Au1 Cu2 Fr1 S2 (C2/m) | BEEF-vdW | E$_f$: -0.59 eV atom⁻¹